DFT results

r2SCAN meta-GGA run on Ba2Ag (C2/m) finished: elastic constant (C46) = -1.2 GPa